compound	case	theory	remark	result
gaseous Fe(C9H14P)(C5H5) (C9H14P has SMILES CC(C)(C)[PH+]=C1C=CC=C1)	from the P212121 polymorph, 4 formula units per primitive cell	rev-vdW-DF2	-	dipole moment 1.20 D; lowest harmonic wavenumber 32 cm-1; mean Fe-C bond length 2.034 Å
gaseous Mo(HCOO)Br3	-	ωB97X-D3(BJ)	-	dipole moment 2.96 D
gaseous RuH(OSi(NH2)3)(C6H6)	-	ωB97X-D3(BJ)	-	dipole moment 2.83 D
gaseous Y(OOH)Cl2	-	ωB97X-D3(BJ)	-	dipole moment 2.78 D
gaseous Mo(OOSi(OSiH3)3)(OH)Cl4	-	ωB97X-D3(BJ)	-	dipole moment 3.79 D
gaseous Ti(C9H15N2)(C5H5)Cl2 (C9H15N2 has SMILES CC(C)c1cc(C(C)C)[n-]n1)	from the crystal with space group P21/c, 12 formula units per primitive cell	rev-vdW-DF2	-	dipole moment 4.91 D; mean Ti-Cl bond length 2.272 Å; mean Ti-N bond length 2.029 Å; mean Ti-C bond length 2.374 Å
gaseous GeCl(OCH3)3	-	ωB97X-D3(BJ)	-	dipole moment 0.40 D
gaseous RhH(acac)(CH3)(cod)	acac: acetylacetonate, cod: 1,5-cyclooctadiene	ωB97X-D3(BJ)	a species has a lower, rearranged form	dipole moment 2.27 D
gaseous MoH(GeH3)Cp2	-	ωB97X-D3(BJ)	-	dipole moment 3.70 D
gaseous Hf(C8H14NO2)2(NEt2)2 (C8H14NO2 has SMILES COCCN=C(C)C=C(C)[O-])	from the crystal with space group P21/c, 4 formula units per primitive cell, hypothetical packing copied from the Zr analogue	rev-vdW-DF2	-	dipole moment 2.92 D; mean Hf-O bond length 2.066 Å; mean Hf-N bond length 2.220 Å
gaseous GeMe3(dmp)	name: (3-dimethylaminopropyl)trimethylgermane	ωB97M-V without VV10//ωB97X-D3(BJ)	-	dipole moment 0.68 D
gaseous Mo(HCOO)Cp(CO)3	-	ωB97X-D3(BJ)	-	dipole moment 4.24 D
gaseous WCl5(NiPr2)	name: pentachloro(diisopropylamido)tungsten	ωB97M-V without VV10//ωB97X-D3(BJ)	-	dipole moment 6.49 D
gaseous Sn(OH)4	-	ωB97X-D3(BJ)	-	dipole moment 0.02 D
gaseous V(C8H11)2 (C8H11 has SMILES CC1(C)C=C[CH-]C=C1)	from the crystal with space group P21/c, 4 formula units per primitive cell	rev-vdW-DF2	-	dipole moment 0.19 D; mean V-C bond length 2.195 Å
gaseous Ru(SiHCl2)Cl3	-	ωB97X-D3(BJ)	-	dipole moment 0.97 D
gaseous MoH(EtCp)2(SiH3)	-	ωB97X-D3(BJ)	-	dipole moment 3.56 D
gaseous HfBrI3	-	ωB97X-D3(BJ)	-	dipole moment 0.33 D
gaseous cyclo[C(CHCHO)CHCHCHCH]	-	PBE0-D3(BJ)	-	dipole moment 3.41 D; HOMO energy -6.96 eV; computed HOMO-LUMO gap 3.88 eV; zero-point energy 284.2 kJ/mol; standard entropy at 298 K 343 J/(mol K)
gaseous Co(PF3)4	-	ωB97X-D3(BJ)	-	dipole moment 0.35 D
gaseous Sn(CH3O)2	-	ωB97X-D3(BJ)	-	dipole moment 1.87 D
gaseous SiHCl2SiF3	-	ωB97X-D3(BJ)	-	dipole moment 1.42 D
gaseous Hf((CH3)3CNH)Cl3	-	ωB97X-D3(BJ)	-	dipole moment 3.71 D
gaseous W((CH3)3CNH)((CH3)3CN)(N(CH3)2)2(NH2)	-	ωB97X-D3(BJ)	-	dipole moment 1.62 D
gaseous Hf(C5H9N2)4 (C5H9N2 has SMILES CC(=N)C=C(C)[NH-])	from the crystal with space group P21/c, 8 formula units per primitive cell, hypothetical packing copied from the Zr analogue	rev-vdW-DF2	-	dipole moment 0.00 D; mean Hf-N bond length 2.277 Å
gaseous MoH(CH2CHCH2)(CH3)Cp(CO)	-	ωB97X-D3(BJ)	-	dipole moment 2.81 D